Computed values

Compound	Symmetry	System	Functional	Remark	Result
C (carbon)	Fd3̄m	cleavage along a (111) plane decorated with H interstitials, after cleavage and relaxation with H left on the surface, electrically neutral slab, plane-to-plane distance 1.54 Å where cut, H areal density in the plane 36.48 atoms/nm² or 2 per primitive mesh	r2SCAN	-	lower of the 2 distinct H Bader charges -0.04 e; Bader charge on H (higher of 2 distinct values) -0.03 e; closest H-C contact 1.104 Å; vertical position of H with respect to the outermost host atom (positive outward) 1.10 Å
excess hydrogen atom in a-Ti₄₂C₁₇N₄₁	-	in one cell, at the most stable site, with nearby atoms C 1.10, C 2.15, Ti 2.34 Å away	r2SCAN	a learned potential made the glass	net Bader charge of the hydrogen atom 0.04 e; approx. partial volume V_H -0.6 Å^3; maximum host-atom displacement (C atom) 0.30 Å
interstitial H in amorphous In-Hf-Zn-O with an In:Hf:Zn atomic ratio of 3:1:2	-	charge state 0, H bonded to two Zn atoms (1.80 and 1.82 Å), closest O 2.26 Å away from H	r2SCAN	a learned potential made the glass	H Bader charge -0.17 e